Calculated properties

NaLiS (space group P4/nmm, no. 129) by LAK -> formation energy -1.4 eV/atom
LaFCl₂ (space group P6₃/mmc, no. 194) by rVV10 -> formation energy -3.2 eV/atom
YWN3 (space group Pm) by PET-MAD-S 1.6 (machine-learned potential) -> formation energy -1.2 eV/atom
Zr₆Ti₄MgAg (space group I4/mmm, no. 139) by PET-MAD-S 1.6 (machine-learned potential) (remark: doubtful: it relaxed to a cell whose proportions differ from the given one's by over 8%) -> formation energy 0.0 eV/atom
NbMoCN (space group R3m) by HSE06 -> formation energy -0.5 eV/atom
Nb₃Fe₃Ni₃In₂Ga (space group Imm2, no. 44) by r2SCAN -> formation energy -0.1 eV/atom
Ni₃CuSi₂ (space group P6/mmm, no. 191) by MACE-MPA-0 (machine-learned potential) -> formation energy -0.3 eV/atom
Na₂AgRhCl₆ (space group R3, no. 146) by HSE06 -> formation energy -1.2 eV/atom